compound, functional, interface energy [J/m²]
PtIn2 deposited on 4H-SiC(0001), DFT (r2SCAN), 1.71
TiPt3 deposited on N-terminated diamond(001), DFT (r2SCAN), 3.31